We ran r²SCAN+rVV10 on CaAl2Te4 [R-3m] and found that its atomic volume is 32.6 Å^3/atom.
When HgIF [P2_1/m] is calculated with HSE06+D3, the atomic volume is 25.5 Å^3/atom.